With r²SCAN+D4, we obtain for 1T-HfTe2 [P-3m1] a magnetic moment of 0.00 μB per atom.

Calculations on tetragonal Ge1 Ru1 Ti4 [I422, No. 97] with r²SCAN yield a density of 6.25 g/cm³, an energy above competing phases of 201 meV/atom, a cohesive energy of 5.24 eV/atom and a states at Fermi level of 0.83 per eV per atom.

With HSE, we obtain for orthorhombic Al1 K3 Sb2 [Ibam, No. 72] a computed band gap of 1.55 eV.

With r²SCAN, we obtain for monoclinic Ga5 Ge3 [Pm, No. 6] a magnetic moment of 0.00 μB per atom.